At the r²SCAN level, La28FePd11 (Cm) shows a calculated density of 6.91 g cm⁻³, an E_hull (compound itself excluded from the hull) of 15 meV per atom, an atomization energy per atom of 4.47 eV atom⁻¹ and a DOS at the Fermi level of 1.00 per eV per atom.